r²SCAN on HSE06 geometries predicts that the Ag(Ti) defect in rutile titania (P4_2/mnm) (charge -2, spin 1/2, about C2h symmetry, nucleus: Ag with 6 O at 2.10 to 2.30 Å, part of the defect and with the most spin) has a spin-up minus spin-down electron count in the atom's Voronoi cell of 0.470 electrons.
spin-polarized r²SCAN+rVV10 on geometries relaxed without spin predicts that a short-circuited TiN(111)/Hf0.5Zr0.5O2(001)/TiN(111) capacitor with a polar Pca2_1 film and Ti-terminated electrodes (8 cation planes thick, ordered alloy, rock-salt TiN strained to fit the film, abrupt single-domain model, polarization counted from cubic fluorite, with Pt in place of the metal of the electrode's first plane at its top interface, at the bottom electrode) (remark: the same calculation in r2SCAN+rVV10 missed its lab check; an electrode reconstructed; includes any change in the interface's bonding) has a change in electron barrier height on polarisation reversal (pointing away from the electrode minus towards it) of 0.58 eV.